Calculated properties

According to r2SCAN+D3(BJ), GaBNAs (P6̄m2, no. 187) (pressure: 1 GPa) has a volume per atom of 16.7 Å³ per atom.
At the HSE06 hybrid DFT level, ordered Al₀.₇₅In₀.₂₅Sb₀.₅As₀.₅ (Pmm2, no. 25) shows a calculated direct gap Eg,dir of 1.153 eV.